Computed values

gas-phase abstraction Cu(P(CH3)3)(acac) + OH → Cu(P(CH2)(CH3)2)(acac) + H2O, acac: acetylacetonate by PBE0-D3(BJ)//ωB97X-D3(BJ) (remark: the same calculation in ωB97M-V missed its lab check on transition metals' reaction enthalpies) → enthalpy of reaction at 298 K -79.5 kJ/mol